Simulation summary

cubic MgPtSi (space group F4̄3m) | LDA | K0: 125 GPa
trigonal Hg₂ZnSe₃ (space group P3m1), at 2 GPa | HSEsol | computed lowest direct bandgap: 0.398 eV